DFT results

compound & symmetry & case & method & remark & result \\
\hline
Ag$_{2}$CaSiSe$_{4}$(100) & I222 & 10.6 Å slab & HISS & doubtful: the cells may differ in a second way, such as a distortion that only some of them made, so their differences needn't come from the stated change & calculated smallest direct gap 1.851 eV \\
TlHBr$_{2}$(100) & I4/mcm & 11.0 Å slab & SevenNet-0 (machine-learned potential) & doubtful: the reference from which the result counts may be unsound & surface energy 0.03 J/m^2 \\
Pd4Sn & Fdd2 & (100) surface, 4.8 Å film & r²SCAN & doubtful: the cells may differ in a second way, such as a distortion that only some of them made, so their differences needn't come from the stated change & density of states within about 0.2 eV of the Fermi energy 0.641 states/eV per atom \\
H$_{6}$CdI$_{2}$C$_{2}$N$_{2}$O$_{2}$ & P$\bar{1}$ & carbon-site phosphorus, 1 out of 4 & rSCAN & - & net spin magnetic moment per cell 1 μB; maximum local spin moment 0.241 μB \\
MnNb$_{4}$Ta$_{3}$(110) & P4/mmm & 4.5 Å slab & HISS & doubtful: the cells may be in different spin or electronic states, so their differences needn't come from the stated change & workfunction 4.60 eV \\
NiZr$_{4}$S$_{8}$ & C2/m & neutral sulfur monovacancy (site 3 of 3), supercell size: 26 atoms & HSE & - & density of states within about 0.4 eV of the Fermi energy 0.304 states/eV per atom \\
Pt$_{2}$YMg(110) & Fm$\bar{3}$m & 9.4 Å slab & r²SCAN & - & ⟨d$_{NN}$⟩ 2.779 Å; distance between the top and bottom atomic planes of the slab 7.470 Å; minimum nearest-neighbour distance 2.738 Å \\
Ni$_{2}$YSb$_{2}$(100) & P4/nmm & 6.5 Å slab & HSE & - & calculated E$_{g}$ 0.00 eV \\
Cu$_{2}$Tl$_{2}$GeTe$_{4}$ & Fmm2 & neutral thallium-on-tellurium antisite (site 2 of 2), 36-atom supercell, referenced to the pure elements & HSE & doubtful: it includes the strain energy of another functional's geometry & formation energy E$_{f}$ 1.63 eV \\
BiPdTi$_{6}$ & Pm$\bar{3}$ & bismuth-site antimony, 1 out of 4 & r2SCAN+SOC & - & substitution energy E$_{sub}$ -1.26 eV \\
LiMnBO3 & P-6 & Pb substituting for Li, 1 in 6 & GGA-PBEsol & not the ground state & substitution energy E$_{sub}$ 4.87 eV \\
Pt$_{2}$ZrMg$_{3}$ & Pmc2$_{1}$ & neutral magnesium-on-platinum antisite (next to 5 Mg and 4 Zr), supercell size: 24 atoms & r²SCAN & - & density of states within about 0.4 eV of the Fermi energy 0.491 states/eV per atom \\
CoFeAs & P$\bar{6}$2m & iron-site manganese, 1 out of 9 & GGA-PBEsol & - & unit cell dimension a 5.912 Å; cell parameter along the c axis 3.533 Å; avg. dopant–NN distance (11 neighbors) 2.623 Å; atomic volume change ΔΩ/Ω$_{0}$ 0.350 % \\
SnCrO$_{4}$(100) & I$\bar{4}$m2 & 5.7 Å slab & GGA-PBEsol & - & magnetic moment per atom 0.33 μB/atom \\
Sn$_{6}$SiO$_{8}$ & F$\bar{4}$3m & silicon-site bismuth, 1 out of 4 & r2SCAN+rVV10 & - & maximum local spin moment 0.015 μB \\
RuMn$_{4}$Ta & F$\bar{4}$3m & ruthenium-site copper, 1 out of 4 & MS-PBEl & doubtful: the average over energy may be far from the value at the Fermi level itself, and can even change the other way & density of states within about 0.4 eV of the Fermi energy 1.142 states/eV per atom \\